DFT results

r²SCAN gives SrAuIn in Pnma, No. 62 a plasma frequency of 3.30 eV, a r.m.s. Fermi speed of 5.39 ×10⁵ m/s, an interconnect figure of merit ρλ of 26.5 ×10⁻¹⁶ Ω m², an ωp,min of 2.74 eV, a largest principal value of ωp of 3.57 eV and a resistivity scaling figure of merit ρλ for the best axis of 22.8 ×10⁻¹⁶ Ω m².
r2SCAN+rVV10 predicts that C7H6ClFN2S in P-1, No. 2 has a hole effective mass at 17° from the b axis of 4.3 m_0, a mh* at 20° from [111] of 8.0 m_0 and a hole mass 19° off the a-axis of 21 m_0.
r²SCAN predicts that Ta2GeC in R3m has a mean Bader basin volume V_Bader of Ta of 13.1 Å³, a mean Bader basin volume V_Bader of Ge of 18.8 Å³ and a mean Bader basin volume V_Bader of C of 11.3 Å³.
r²SCAN predicts that Rb2HfTeO6 in Fm-3m, No. 225 has a volume of 13.3 Å^3/atom.
r²SCAN predicts that ZnAlB in P3m1, No. 156 has a mean Bader basin volume V_Bader of Zn of 17.4 Å³, a mean Bader basin volume V_Bader of Al of 8.6 Å³ and a mean Bader basin volume V_Bader of B of 11.1 Å³.
r2SCAN+rVV10 predicts that Cs2Ga2TeS3 in Cm has an electron density-of-states effective mass of 2.0 m_0, a NC (300 K) of 7.1e+19 cm⁻³, an E_CB2 − E_CB1 of 0.64 eV, a valence-band hole effective mass of 0.98 m_0, a mh* (DOS) of 2.2 m_0 and a hole effective density of states (Nv) at 300 K of 8.1e+19 cm⁻³.
r2SCAN+rVV10 gives CrMoSe2S2 in P-6m2, No. 187 an ab-plane effective electron mass of 1.1 m_0 and a conduction-band effective mass along c of 11 m_0.
r²SCAN gives V2RhIr3 in Cmmm, No. 65 a C11 of 475 GPa, a C12 of 228 GPa, a C13 of 232 GPa, a C22 of 481 GPa, a C23 of 213 GPa and a C33 of 470 GPa.
r²SCAN gives Mn2Pd5Al in Pbam, No. 55 a heat of formation of -0.64 eV per atom.
r2SCAN+rVV10 predicts that LiPb2BiO4 in Pmmn, No. 59 has an energy above the convex hull of 77 meV per atom, an E_coh of 4.10 eV per atom, a density of 7.65 g/cm3 and a heat of formation with spin-orbit effects included of -1.273 eV per atom.
r²SCAN gives Ni5RuRh4 in C2/m a Ru-site Vzz of 0.65 ×10²¹ V/m², an EFG asymmetry parameter η at the Ru site of 0.16, a Ru NQCC (absolute value) of 7.22 MHz and a maximum ruthenium nuclear quadrupole resonance (NQR) frequency of 2.16 MHz.
r²SCAN predicts that Sr2Rh3PtAs4 in P-4m2, No. 115 has an electron occupation of the 4p subshell per arsenic atom of 3.7 and a normalized first moment of the occupied As 4p projected density of states about EF of -4.07 eV.
r²SCAN predicts that SrY2S4 in I-42d, No. 122 has an energy above the convex hull of 80 meV per atom, an E_coh of 5.50 eV per atom and a density of 4.21 g/cm3. Experimentally, SrY2S4 (Th3P4 type, I-43d) has a density of 4.25 g/cm³ (X-ray density).
r²SCAN gives Ba3Sr2CaO6 in C2/m, No. 12 a mh* at 3° from [10−1] of 0.94 m_0, a mh* at 3° from [101] of 4.2 m_0 and a b-axis hole mass mh,b of 8.7 m_0.
r²SCAN gives half-Heusler VRuSb an electron occupation of the 5p subshell per antimony atom of 3.5 and an occupied Sb 5p band center relative to the valence band maximum of -3.60 eV.
r2SCAN+U gives LiCo(SeO4)2 in C2/m, No. 12 a largest sphere-integrated spin magnetic moment of 3.03 μB.
r²SCAN predicts that Zr6ZnTe2 in P-62m, No. 189 has a ρλ along the worst axis of 40.4 ×10⁻¹⁶ Ω m².
r²SCAN gives Mn3NiRh4 in Pmmm a nickel site moment of 0.78 μB.
r2SCAN+rVV10 gives ZnAlSn2As4 in I-42m, No. 121 (remark: metallic, and in good metals electrons carry most of the heat) a B/G of 5.16, a P-wave velocity VP of 3.80 km/s, a vt of 1.49 km/s, a mean sound speed of 1.69 km/s, a θD of 170 K and a minimum phonon thermal conductivity of 0.43 W/m·K.
r2SCAN shifted to the HSE06 gap predicts that Ba4Nb2TeO12 in R3m has a long-wavelength index of refraction of 2.05, an electronic contribution to the dielectric constant of 4.21, a refractive index at 589 nm of 2.10, a Δn (long-wavelength limit) of 0.086, a birefringence at 589 nm of 0.094 and a νd of 32.
r2SCAN+U+rVV10 predicts that KV2Br8 in C2/m, No. 12 has a magnetic moment per atom of 0.27 Bohr magnetons per atom.
r2SCAN+rVV10 shifted to the HSE06 gap gives Au3F8 in P21/c, No. 14 an E_onset (direct absorption, α = 1/μm) of 3.01 eV, a calculated E_onset − Eg of 0.31 eV, an E_onset (direct absorption, α = 10/μm) of 3.59 eV, a direct contribution to the absorption coefficient at 589 nm of 0.00 per μm and a theoretical maximum power conversion efficiency of a 0.5 μm thick solar cell from direct absorption of 3.4 %.
r²SCAN predicts that SrAlRuO6 in P312, No. 149 has a heat of formation of -2.03 eV per atom.
r²SCAN gives MnPdAuAl in F-43m, No. 216 a mean Bader basin volume V_Bader of Mn of 10.8 Å³, a mean Bader basin volume V_Bader of Pd of 19.7 Å³, a mean Bader basin volume V_Bader of Au of 23.3 Å³ and a mean Bader basin volume V_Bader of Al of 7.5 Å³.